First-principles data

HSE06+D3 predicts that Al3BC3 [P63/mmc] has a net magnetic moment of 0.00 μB/atom.

the study of doping limits (r²SCAN, against HSE06's band edges) gives the copper scandium oxide CuSc$_{5}$O$_{8}$ [C2] a p-type doping limit above the valence-band top of -0.41 eV and a n-type doping limit below the conduction-band bottom of 4.48 eV.

DFT (r2SCAN) predicts that the rubidium ruthenium fluoride RbRuF$_{4}$ [Amm2] (remark: the magnetic order is undecided) has a largest atomic moment of 0.63 μB, a magnetisation of 0.04 T and a lead of parallel spins over the best other order of -7 meV per magnetic atom.

DFT (r2SCAN) predicts that Y3ScO6 [Ibca] has a bulk modulus of 156 GPa.